Computed values

Formula; Space group; Case; Functional; Remark; Result
interfacial Si vacancy (V_Si) at SiO2/Si(001), model 3; -; 3.4 Å into the Si from interface 1, Si coordination 4; HSE; "one site in one model; shallow levels aren't counted; a nearby site is lower; a lower state of another sort isn't counted; includes a wider rearrangement of the stack"; "stable charge state q for EF = EV (Si) 0.00 e; stable charge state with the Fermi level at the conduction band minimum of Si -1 e"
(3OH + H2O)/AlN(0001) with one adsorbate on each top-layer Al; -; "surface O atom (bonded to H and Al, and to Mo of the adsorbate; donating an H bond to O; 0.1 Å above the adsorbate-free surface's top heavy atom) beside intact adsorbed MoO2Cl2, adsorbed at a surface density of 1.00 × 10¹⁴ per cm²"; HSE06 ΔSCF on r²SCAN+rVV10 geometries; "its lab check passed, but had no case like this; the slab has an unscreened polarization field; the surface is metastable, as it has a lower form; the slab's own field lowers the top's lines by roughly 0.55 eV against the substrate's"; O 1s core-level binding energy (CLBE, from the surface's pre-adsorption vacuum level, aligned to one measured peak) 536.43 eV
amorphous phase of In-Ga-Zn-O with 1:1:4 cation stoichiometry; -; "O atom (bonded to 1 In and 3 Zn; 2.96 Å from the defect) at interstitial H (charge -1; as H on metal; nearest metals Zn at 1.7 Å, In at 2.0 Å, Zn at 2.8 Å, In at 3.3 Å and Zn at 3.4 Å)"; LAK on r²SCAN geometries; "such values missed their lab check; a learned potential made the glass; usually not the lowest form at this charge"; ¹⁷O C_Q -2.98 MHz
a Si dangling bond (backed by two Si and one O) with added O near the interface of HfO2/SiO2 on Si(001); -; 0.5 Å into the Si from interface 4, the lower (001) face of Si against SiO2; HSE; "one site in one model; the site was built around H, so may be tight; a lower structure may be missing; the passivant also bonds to other atoms; includes a wider rearrangement of the stack; not checked against measurements"; "energy released on binding a free O atom, with the defect in charge state -1 both before and after 6.78 eV; O detachment energy to a free atom (electron chemical potential at the Si valence band top, positive if bound) 5.44 eV; energy required to remove O as a free atom with EF at the center of the Si bandgap 6.25 eV; O detachment energy to a free atom (electron chemical potential at the Si conduction band bottom, positive if bound) 6.78 eV"
amorphous SiO2 sandwiched between W(110) electrodes with 1.8 additional O atoms/nm²; -; "W vacancy (in the electrode's outer plane; nearest its centre are O at 2.1 Å, O at 2.5 Å and W at 2.7 Å) in a stack"; PBEsol on r²SCAN geometries; "atoms' shifts narrowly missed their lab check; one small model of the interface; the stack has a lower, rebuilt form"; "initial-state O 1s XPS shift produced by the defect at a single atomic site 3.8 Å from its center 0.02 eV; initial-state O 1s XPS shift produced by the defect at a single atomic site 4.0 Å from its center -0.14 eV"
the reaction SiHCl3* → SiCl3* + H* on Si-terminated tetragonal MoSi2(112) precovered with 8.1 CO per nm²; -; 1.24 nm² cell; r²SCAN+rVV10//rev-vdW-DF2; "the same calculation in rev-vdW-DF2 missed its lab check on clean surfaces' barriers; the layer has a lower arrangement that the search missed; the surface itself rearranges; counts from the reactant's rearranged layer; the top may be too high, as its layer is in a higher form than the reactant's; may include a further rebuilding of the surface; only an estimate, as no saddle converged"; coverage-induced shift of the transition-state energy from its clean-surface value, both relative to the gas phase 0.20 eV
initially bare Si(100), with buckled dimers (p(2×2)), after adding 13.5 F per nm²; -; one impact of a neutral 50 eV Ar atom, incident along the normal, aimed at a point 0.1 Å from the middle of the widest gap between the top atoms, on a line that passes 1.44 Å from F 0.5 Å below the top and 0.89 Å from Si 3.5 Å below the top, slab at 0 K, at the moment of the greatest force on the projectile; RPBE on r²SCAN geometries; "not checked against measurements; one trajectory, not a mean"; relative potential energy (reference: substrate at rest, projectile far from the surface) 24.43 eV
4H-SiC; P63mc, hexagonal; chlorine-vacancy pair (Cl_{C}–V_{Si}), hk pair with h on the C sublattice and k on the Si sublattice, net magnetic moment 2 μB when the charge is +1 and 1 μB when it is 0; r²SCAN; "the spin is unsure; such barriers missed their lab check, and real ones can be far lower"; "non-radiative electron-capture barrier by Marcus theory, starting from charge state +1 1.25 eV; classical hole-capture energy barrier from the crossing of the configuration-coordinate curves, initial charge 0 0.73 eV; Marcus barrier for valence-band hole capture by the 0 charge state 0.68 eV"
MoP; P-6m2; Zr on Mo's site, rich limits set by the pure elements or spontaneous vacancies, ignoring other compounds; r²SCAN; not checked against measurements; "defect formation energy of dissolved Zr, Mo-rich chemical potentials, bulk Zr reference -0.74 eV; defect formation energy of dissolved Zr, P-rich chemical potentials, bulk Zr reference -2.16 eV"
ZrO2 (polar orthorhombic Pca2₁) doped with Lu on 6.25% of the cation sublattice and charge-balanced by vacancies on 1.56% of O sites; -; (111) thin film, +2% epitaxial strain, one Zr30Lu2O63 SQS supercell, lowest unconstrained path found for ferroelectric switching of 32 f.u.; r²SCAN+rVV10; not checked against measurements; activation barrier for ferroelectric switching 12.6 meV per formula unit
interstitial O in amorphous Ga-Zn-O with an Ga/Zn atomic ratio of 1/2; -; at a site where it rests at charge 0 as a peroxide ion, with O bonded to Zn at 1.96 Å, Ga at 1.98 Å, and O bonded to Ga at 1.89 Å, Zn at 2.08 Å, Fermi level at the conduction band minimum, against ½O2; HSE; "a learned potential made the glass; not checked against measurements, and a related check on crystals missed; a single hole may be bound too weakly; one site in one model"; energy of formation for charge state -1 -0.34 eV
the reaction Co(acac)2* → Co(acac)* + acac* on Si-terminated CoSi2(111) precovered with 16.1 Si per nm²; -; 1.49 nm² cell, acac: acetylacetonate; RPBE//rev-vdW-DF2; "the barrier may be too high, as the path starts above the reactants' lowest state; the program warned about an electronic state; the reactant is unbound in this method, so this means little"; activation energy from the adsorbed reactant 0.73 eV
OH-terminated amorphous SiO2 (4.1 OH nm⁻²); -; "band of the Si-O stretch of O bonded to Hf and Si (mixed with the Hf-O stretch of O bonded to Hf and Si; one mode per cell) at the reacting site before the step O-H* + O-HfI3* → (O)2HfI2* + HI (earlier: HfI4 binds at O-H and loses I as HI), A_cell = 1.5 nm²"; GGA-PBEsol; one small patch, and a learned potential made the glass; ⟨d⟩ of the stretching bonds 1.601 Å
H loss from cyclo[C(CH2CH3)CH2CH2CH2CH]* to the surface, giving cyclo[C(CH2CH3)CH2CH2CHCH]* + H*, on Rh(100); -; -; rev-vdW-DF2; this method missed its lab check; "activation energy from the adsorbed reactant 0.28 eV; apparent activation energy relative to the gas-phase reactant -1.35 eV"
Si0.5Ge0.5(100)-2×1 with 1 ML of Cl (one on every dimer atom); -; "N atom (bonded to 2 C and Hf; one of 3 alike) of intact adsorbed Hf(NMe2)4, adsorbed at a surface density of 0.82 × 10¹⁴ per cm²"; PBEsol ΔSCF on r²SCAN+rVV10 geometries; "its lab check passed, but had no case like this; one random arrangement of the alloy; at best metastable, as a reacted form is lower"; N 1s core-level binding energy (CLBE, from the surface's pre-adsorption vacuum level, aligned to one measured peak) 403.29 eV
vapor-phase conversion of Nb(CH3O)5 and OH into Nb(CH3O)4(HCHO) and H2O by an abstraction mechanism; -; -; PBE0-D3(BJ)//ωB97X-D3(BJ); the same calculation in ωB97M-V missed its lab check on activation energies; ΔH‡ (298 K, doublet path, vs. separated reactants) -75.9 kJ/mol
Mo(110)-(2×1)-O with O in threefold hollows at half-monolayer coverage; -; "band of the antisymmetric Mo-N stretch of NH bonded to two Mo and N (mixed with the skeletal bend at NH bonded to two Mo and N; one mode per cell) at the reacting site after the step N2H4 → NHNH2* + H* (N2H4 dissociates at a bond to H), A_cell = 1.1 nm²"; r²SCAN+rVV10; the product may have lower forms; "⟨d⟩ of the stretching bonds 2.144 Å; Cartesian spring constant between the bonded atoms along the internuclear axis 8.7 eV/Å²; share of the assigned vibration in the band 53 %"
ScAl2; Fd-3m, cubic; freestanding (110) thin film (t = 1.69 nm), conduction along [001] at 300 K, 13 layers of atoms, each face ending in aluminum; PBEsol on rescaled r²SCAN geometries; not checked against measurements; "G_ball/W (ΔEF = -0.2 eV) 10.6 G₀/nm; G_ball/W (ΔEF = -0.1 eV) 8.84 G₀/nm; G_ball/W (ΔEF = +0.1 eV) 8.09 G₀/nm; G_ball/W (ΔEF = +0.2 eV) 8.10 G₀/nm"
N dangling bond (backed by three Ga) with added OH near the interface of Si3N4 on the polar faces of GaN; -; 1.0 Å deep in GaN, interface 2, N-face (000-1) GaN/Si3N4; HISS; "one site in one model; the site was built around H, so may be tight; a lower structure may be missing; a nearby site is lower; a lower state of another sort isn't counted; its depth differs with its charge; not checked against measurements"; "EB vs. free OH radical, positive if bound, constant charge 0 1.99 eV; energy to remove the bound OH as a free radical, with EF at mid-gap of GaN 1.75 eV; OH dissociation energy to the free OH radical, Fermi level at the conduction-band edge of GaN -0.28 eV"
chlorine incorporated in place of oxygen in a low-density amorphous InGaZnO4 network (mass density 4.75 g/cm³); -; at an O site with original bond lengths of 1.95, 2.00 and 2.05 Å (Zn–O) and 2.06 Å (In–O); HSE; "a learned potential made the glass; not checked against measurements; one site in one model; includes a lasting rearrangement of the glass"; "O vacancy filling energy relative to ½Cl2 (q = 0 empty, q = +1 filled, EF at the CBM, negative if exothermic) -2.03 eV; O vacancy filling energy relative to ½Cl2 (q = +2 empty, q = +1 filled, EF at the CBM, negative if exothermic) -2.36 eV"
CHCHO* + O* -> CHCO* + OH* on Ir (100); -; -; rev-vdW-DF2; "this method missed its lab check; a much lower path may exist"; reaction barrier referenced to the separately adsorbed reactants 1.46 eV
ZrHfO4; Pc, monoclinic; carbon-strontium pair (C_{O}–Sr_{Hf}), polar orthorhombic phase, Hf and Zr in alternate (001) planes, charge -1, spin 1/2, on the O site with 2 Hf and 1 Zr at a mean 2.11 Å, about C1 symmetry, nucleus: O with 2 Hf at 2.13 to 2.28 Å and 2 Zr at 2.18 to 2.20 Å, 2.62 Å from the atom with the most spin; HSE; -; "principal component of A(¹⁷O) with the smallest absolute value -10.3 MHz; ¹⁷O principal hyperfine coupling constant (middle by magnitude) -10.6 MHz; largest-magnitude principal value of the ¹⁷O hyperfine tensor -23.3 MHz; core-polarization contribution to the ¹⁷O isotropic hyperfine coupling constant 3.22 MHz"
reaction ScCp2Cl* + SiCl3* → ScCp2* + SiCl4* on Sc/Si-terminated ScSi(010) (axes c < a < b); -; -; harmonic transition-state theory on r²SCAN+rVV10//rev-vdW-DF2; "the same calculation in rev-vdW-DF2 missed its lab check on barriers; the path's real top is probably higher; only an estimate, as no saddle converged; a reactant or product has no intact minimum"; "200 °C forward rate constant per site at unit coverages, log10(k/s⁻¹) -6.1; 300 °C forward rate constant per site at unit coverages, log10(k/s⁻¹) -2.9; 400 °C forward rate constant per site at unit coverages, log10(k/s⁻¹) -0.6"
a Si dangling bond (backed by three O) with added Br near the interface of SiO2 on Si0.75Ge0.25(110) strained to Si; -; 4.3 Å into the amorphous SiO2 from interface 2; r²SCAN; "one site in one model; the site was built around H, so may be tight; a lower structure may be missing; not checked against measurements"; "energy change upon passivation, with atoms supplied by or released as Br2 molecules and the Fermi energy at the center of the Si0.75Ge0.25 bandgap (negative when exothermic) -2.79 eV; passivation reaction energy (negative if exothermic) from HBr, releasing 1/2 H2, Fermi level at mid-gap of Si0.75Ge0.25 -2.26 eV"
a free-standing (100) film of 6 cation layers cut from polar orthorhombic (Pca21) ZrO2; -; polar axis c, with 1 × (3 O replaced by 2 N) on each face per 26 Å² cell; one-shot HSE06 on r²SCAN+rVV10 orbitals and geometries; "this method missed its lab check; the k-mesh can miss a band edge"; IE from the bulk valence band edge (two-face mean) 8.75 eV
CH3O adsorbed on Ru(0001) precovered with 5.9 CH3 per nm²; -; 1.02 nm² cell; r²SCAN+rVV10//rev-vdW-DF2; the same calculation in rev-vdW-DF2 missed its lab check on clean surfaces; "formation energy taking CH4(g), H2O(g) and H2(g) as reference states 0.78 eV; change in adsorbate binding energy from the clean surface (positive = weakened, negative = strengthened) 0.46 eV"
phosphosilicate glass with one P to eight Si (modelled as Si32P4O74); -; reaction P-O + H2S → P-SH + H-O of one molecule with one P-O bond, at one 1.58 Å bond picked for a low transition state, with the attacked P bonded to 4 O, and the leaving O to 1 P and 1 Si at an angle of 143° to the bond, before the molecule comes; r²SCAN+rVV10; the glass is a bond-switching model; "attacked-P Bader charge 3.77 e; Bader charge q(O) of the leaving atom -1.61 e"
reaction Si2Cl6* → SiCl2SiCl3* + Cl* on Si-terminated ZrSi2(021) (axes c < a < b); -; -; rev-vdW-DF2; "this method missed its lab check; an adsorbed state has a lower form, perhaps behind a barrier; DFT didn't follow the whole path"; activation energy from the adsorbed reactant 0.19 eV
wurtzite Al0.67Sc0.33N(0001) thin film sandwiched between VN(001) electrodes under short-circuit conditions; -; ferroelectric: 8 cation layers, single domain, ordering: zigzag minority-cation chains, electrodes: rock-salt VN strained to the ferroelectric, interfaces: abrupt; spin-polarized r²SCAN+rVV10 on geometries relaxed without spin; "the same calculation in r2SCAN+rVV10 missed its lab check; sensitive to spin; includes any change in the interface's bonding"; change in the interfacial barrier EC − EF on ferroelectric switching (P away from minus toward the electrode) 0.97 eV
HfO2; Pca21, orthorhombic; tungsten incorporated on the hafnium sublattice, net spin moment: 1 μB for charge -5, 0 μB for charge -6; r²SCAN; "one charge is never the lowest (negative U); the same atoms are lower as another defect; an unsure charge correction; one charge would lose its carrier to a band; the host itself traps this carrier about as well; this method missed its lab check"; "(5−/6−) defect level above the top of the valence band 4.99 eV; (5−/6−) defect level below the bottom of the conduction band -0.06 eV"
atomic Cl adsorbed on Ni-terminated δ-Ni2Si(100) (axes b < a < c) precovered with 22.9 Ni per nm²; -; lateral cell area: 1.05 nm²; r²SCAN+rVV10//rev-vdW-DF2; "the same calculation in rev-vdW-DF2 missed its lab check on clean surfaces; may include the slab's own magnetism"; "binding energy to the surface (negative if bound) -4.01 eV; change in adsorbate binding energy from the clean surface (positive = weakened, negative = strengthened) -0.33 eV"
VSi2; P6222, hexagonal; freestanding NW (wire axis ∥ [0001], D = 0.82 nm), 27-atom V9Si18 repeat unit, axial transport at 300 K; r²SCAN; "not checked against measurements; magnetic here, unlike the bulk, perhaps spuriously"; "ballistic-limit conductance (chemical potential shift Δμ = -0.2 eV) 1.22 G₀; ballistic-limit conductance (chemical potential shift Δμ = -0.1 eV) 1.38 G₀; ballistic-limit conductance (chemical potential shift Δμ = +0.1 eV) 1.36 G₀; ballistic-limit conductance (chemical potential shift Δμ = +0.2 eV) 1.25 G₀"